{"formula": "gas-phase dissociative electron attachment e⁻ + CoCp(NMe3) → CoCp⁻ + NMe3", "xc": "r2SCAN-D4//ωB97X-D3(BJ)", "remark": "not checked against measurements; a structure keeps a stray imaginary mode", "0 K thermochemical limit for the reaction [eV]": 0.58}
{"formula": "gas-phase dissociative ionization e⁻ + PMe2(tBu) → PMe(tBu)⁺ + CH3 + 2 e⁻", "xc": "r2SCAN-D4//ωB97X-D3(BJ)", "remark": "not checked against measurements", "0 K thermochemical limit for the reaction [eV]": 10.15}
{"formula": "the gas-phase dissociative electron attachment e⁻ + SiBr(OMe)3 → Si(OMe)3⁻ + Br", "xc": "CCSD(T)//ωB97X-D3(BJ)", "remark": "not checked against measurements", "0 K thermochemical limit for the reaction [eV]": 2.99}
{"formula": "the gas-phase dissociative ionization e⁻ + Pd(OH)(hfac) → Pd(OH) + hfac⁺ (rearranged) + 2 e⁻", "case": "hfac: hexafluoroacetylacetonato", "xc": "B2GP-PLYP-D3(BJ)//ωB97X-D3(BJ)", "remark": "not checked against measurements", "0 K thermochemical limit for the reaction [eV]": 13.16}
{"formula": "the gas-phase dissociative ionization e⁻ + WCl4(OiPr)2 → WCl4(OiPr)⁺ + OiPr + 2 e⁻", "xc": "ωB97M-V//ωB97X-D3(BJ)", "remark": "not checked against measurements", "0 K thermochemical limit for the reaction [eV]": 10.87}
{"formula": "gas-phase ion-pair formation e⁻ + Sb(NMe2)2 → Sb(NMe2)⁻ + NMe2⁺ (rearranged) + e⁻", "xc": "PBE0-D3(BJ)//ωB97X-D3(BJ)", "remark": "not checked against measurements", "0 K thermochemical limit for the reaction [eV]": 6.88}
{"formula": "gas-phase dissociative ionization e⁻ + MgCp(iPr) → Mg(iPr) + Cp⁺ + 2 e⁻", "xc": "CCSD(T)//ωB97X-D3(BJ)", "remark": "not checked against measurements", "0 K thermochemical limit for the reaction [eV]": 12.07}
{"formula": "the gas-phase dissociative ionization e⁻ + GeEtCl3 → GeCl3⁺ + C2H5 + 2 e⁻", "xc": "CCSD(T)//ωB97X-D3(BJ)", "remark": "not checked against measurements", "0 K thermochemical limit for the reaction [eV]": 11.79}
{"formula": "gas-phase dissociative ionization e⁻ + Se(NH2)(NHtBu) → Se(NHtBu)⁺ + NH2 + 2 e⁻", "xc": "r2SCAN-D4//ωB97X-D3(BJ)", "remark": "not checked against measurements", "0 K thermochemical limit for the reaction [eV]": 9.78}
{"formula": "gas-phase dissociative ionization e⁻ + BH(tBu)2 → B(tBu)2 + H⁺ + 2 e⁻", "xc": "B2GP-PLYP-D3(BJ)//ωB97X-D3(BJ)", "remark": "not checked against measurements", "0 K thermochemical limit for the reaction [eV]": 17.88}
{"formula": "gas-phase dissociative electron attachment e⁻ + SbMe2(OSiMe3) → SbMe2 + OSiMe3⁻", "xc": "PBE0-D3(BJ)//ωB97X-D3(BJ)", "remark": "not checked against measurements", "0 K thermochemical limit for the reaction [eV]": 0.83}
{"formula": "gas-phase dissociative electron attachment e⁻ + S(OtBu)2 → S(OtBu) + OtBu⁻", "xc": "ωB97M-V//ωB97X-D3(BJ)", "remark": "not checked against measurements", "0 K thermochemical limit for the reaction [eV]": 1.02}